DFT results

| crystal | symmetry | system | functional | remark | principal ²⁹Si hyperfine value (smallest in size) [MHz] | principal ²⁹Si hyperfine value (middle in size) [MHz] | principal ²⁹Si hyperfine value (largest in size) [MHz] |
|---|---|---|---|---|---|---|---|
| Si | - | Au substitutional (Au_Si), charge +1, spin 1, about Cs symmetry, nucleus: Si with 3 Si at 2.33 to 2.38 Å and 1 Au at 2.44 Å, 2.44 Å from the atom with the most spin, mean of 2 alike | HSE06 | the ground state is unsure; the isotropic part lacks core polarization | -17.6 | -18.8 | -59.7 |
| beta-Si3N4 | P63/m | interstitial Fe, charge -2, spin 1, about Cs symmetry, nucleus: Si with 4 N at 1.79 to 1.89 Å and 1 Fe at 2.29 Å, 2.29 Å from the atom with the most spin, mean of 2 alike | HSE06 | the isotropic part lacks core polarization | 62.3 | 67.3 | 72.6 |